* Ni3PdO6 in R3: r2SCAN+U heat of formation -0.90 eV/atom
* MgRu<sub>2</sub>O<sub>6</sub> in P-31m: r²SCAN m<sub>h</sub>* (ab plane) 3.8 m0, c-axis hole mass m<sub>h</sub>,c 1.4 m0